First-principles data

r2SCAN gives Mg2Ga3Al2 in P-1 a cell volume per atom of 18.2 Å3/atom.
r²SCAN+rVV10 gives Cs3K2TlBr6 in C2/m a cell volume per atom of 40.8 Å3/atom.
r²SCAN+rVV10 predicts that Cs2CuCrSe4 in Fddd has a cell volume per atom of 31.2 Å3/atom.
r2SCAN predicts that YAuZn3 in Cmcm has a cell volume per atom of 18.6 Å3/atom.